Computed values

[LAK] CdK₄As₂ (R3̄m, no. 166): me* = 0.26 mₑ
[r2SCAN] Pb4SnTe5 (Imm2), on the lattice of Cd4SnTe5: me* = 0.26 mₑ
[r2SCAN] LiNaGeTeO₆ (R3, no. 146): me* = 0.50 mₑ
[PBEsol+U] HfZnO₃ (R3c, no. 161): me* = 0.39 mₑ